formula & method & remark & log10(k∞,max/s⁻¹) at 200 °C & log10(k∞,max/s⁻¹) at 300 °C & log10(k∞,max/s⁻¹) at 400 °C \\
\hline
gas-phase reaction ZrCl4(PMe3) → ZrCl4 + PMe3 & a collision-limit estimate on ωB97M-V//PBE0-D3(BJ) & not checked against measurements & 7.4 & 9.3 & 10.6 \\